{"formula": "Mo1 Ta1", "sg": "C2/m, monoclinic", "xc": "EAM (force field)", "shear modulus (Hill average) [GPa]": 92.11, "Young's modulus (Hill average) [GPa]": 242.9, "Poisson's ratio (Hill average)": 0.319, "longitudinal speed of sound in a polycrystal [km/s]": 5.021, "transverse speed of sound in a polycrystal [km/s]": 2.590, "elastic Debye temperature [K]": 337.5}
{"formula": "Lu6 O12 Te1", "sg": "R3̄, rhombohedral", "xc": "optB86b-vdW", "remark": "doubtful: it includes the strain energy of another functional's geometry", "energy of formation [eV/atom]": -3.32}
{"formula": "Mg5Hg2Se7", "sg": "R3m", "xc": "PET-OMat-S (machine-learned potential)", "volume [Å³/atom]": 28.0}
{"formula": "Ir1 Si1 U1", "sg": "Pnma, orthorhombic", "case": "ε_biax = +1% in the (001) plane", "xc": "MACE-MPA-0 (machine-learned potential)", "energy relative to the unstrained cell [meV/atom]": 1.614, "mean in-plane stress, positive in tension [GPa]": 1.399}
{"formula": "MnPd5As", "sg": "P4/mmm", "case": "spins parallel", "xc": "DFT (r2SCAN)", "net moment [μB/atom]": 0.65}
{"formula": "AgCu2S2O10", "sg": "C2/m", "case": "-1% uniaxial strain along [010]", "xc": "DFT-PBEsol", "reflectance at 589 nm [%]": 10.89, "refractive index at 589 nm": 1.041, "extinction coefficient at 589 nm": 0.712, "refractive index at 193 nm": 2.064, "extinction coefficient at 193 nm": 0.192}
{"formula": "Hg2 Mg1 Te4 Zn1", "sg": "P4̄m2, tetragonal", "case": "+0.5% [001] uniaxial strain", "xc": "DFT (r2SCAN)", "hole mass (harmonic mean over directions) [m_e]": 0.161, "energy relative to the unstrained cell [meV/atom]": 0.069, "uniaxial stress, positive in tension [GPa]": 0.134}
{"formula": "O10 Os9", "sg": "P1̄, triclinic", "case": "constrained to the Fe₉O₁₀ lattice", "xc": "DFT (r2SCAN)", "mean distance to the nearest neighbour [Å]": 1.955, "mean distance from the Os site to its 6 nearest neighbours [Å]": 2.184}
{"formula": "Ag1 Ir1 O6 Pd2", "sg": "R3, rhombohedral", "xc": "DFT (r2SCAN)", "density [g/cm³]": 8.592, "mean distance to the nearest neighbour [Å]": 2.016, "lattice constant a [Å]": 5.283, "lattice constant c [Å]": 14.61, "mean distance from the Pd site to its first shell of neighbours [Å]": 2.064}
{"formula": "Co6 Ni1 Pt1", "sg": "Pmm2, orthorhombic", "xc": "EAM (force field)", "shear modulus (Hill average) [GPa]": 63.03, "Young's modulus (Hill average) [GPa]": 170.7, "Poisson's ratio (Hill average)": 0.354, "longitudinal speed of sound in a polycrystal [km/s]": 5.021, "transverse speed of sound in a polycrystal [km/s]": 2.386, "elastic Debye temperature [K]": 355.2}
{"formula": "Ag2 Bi2 O4 Se2 Zr1", "sg": "I4/mmm, tetragonal", "case": "ε_biax = +0.75% in the (001) plane", "xc": "DFT (r2SCAN)", "hole mass (harmonic mean over directions) [m_e]": 0.626, "median energy of the optical transitions [eV]": 4.441, "energy relative to the unstrained cell [meV/atom]": 1.426, "mean in-plane stress, positive in tension [GPa]": 1.956}
{"formula": "In1 Sn1 Ti4", "sg": "P6̄m2, hexagonal", "xc": "SevenNet-0 (machine-learned potential)", "elastic constant C44 [GPa]": 13.69, "Poisson's ratio (Hill average)": 0.415, "longitudinal speed of sound in a polycrystal [km/s]": 4.765, "transverse speed of sound in a polycrystal [km/s]": 1.813, "elastic Debye temperature [K]": 231.2}
{"formula": "Li2SrCaMg2Si2N6", "sg": "C2", "xc": "DD-r2SCANH", "calculated band gap [eV]": 5.01}
{"formula": "Au2 Ba2 Zn1", "sg": "C2/m, monoclinic", "case": "ε_biax = +1.6% in the (001) plane, all other strains zero", "xc": "HSE03", "density of states within about 0.2 eV of the Fermi level [states/eV per atom]": 0.615}
{"formula": "Au1 Ba4 Pt2 Zn1", "sg": "P6̄m2, hexagonal", "case": "ε_biax = +0.8% in the (112̄0) plane", "xc": "r2SCAN+SOC", "density of states within about 0.2 eV of the Fermi level [states/eV per atom]": 0.699}
{"formula": "Pu2Rh2In", "sg": "P4/mbm", "xc": "HISS", "calculated band gap [eV]": 0.00}
{"formula": "Ag1 Al6 Co6 Ru2", "sg": "Fmmm, orthorhombic", "xc": "DFT (LDA)", "density of states within about 0.4 eV of the Fermi level [states/eV per atom]": 0.803, "spin polarisation near the Fermi level [%]": -54.86, "largest spin moment on one atom [μB]": 1.207}
{"formula": "Ge1 Pb3 Se4", "sg": "R3̄m, rhombohedral", "xc": "PET-MAD-S 1.6 (machine-learned potential)", "remark": "doubtful: it includes the strain energy of another functional's geometry", "energy relative to the Pm order [meV/atom]": -5.619}
{"formula": "ZrV2C", "sg": "Cmcm", "case": "+2.4% biaxial strain in the (010) plane", "xc": "PET-OMat-S (machine-learned potential)", "volume [Å³/atom]": 13.3}
{"formula": "Al1 Ga2 Ni4 Y1", "sg": "R3̄m, rhombohedral", "xc": "hybrid DFT (HSE06)", "density of states within about 0.2 eV of the Fermi level [states/eV per atom]": 0.307}
{"formula": "SiTe2", "sg": "I4/mcm", "xc": "WC", "volume [Å³/atom]": 25.0}
{"formula": "Co4 Fe3 Si1", "sg": "I4/mmm, tetragonal", "xc": "DFT-PBEsol", "density of states within about 0.2 eV of the Fermi level [states/eV per atom]": 0.772, "spin polarisation near the Fermi level [%]": -47.93, "shear modulus (Hill average) [GPa]": 92.39, "Young's modulus (Hill average) [GPa]": 242.9, "elastic constant C11 [GPa]": 369.0, "elastic constant C12 [GPa]": 71.81}
{"formula": "Ge2 Ni2 Se1 Te1", "sg": "P2₁, monoclinic", "xc": "PBEsol+DMFT", "calculated band gap [eV]": 0.00}
{"formula": "CO2", "sg": "Pa-3", "case": "at 0.5 GPa", "xc": "rev-vdW-DF2", "remark": "doubtful", "hole mass (harmonic mean over directions) [m_e]": 4.262}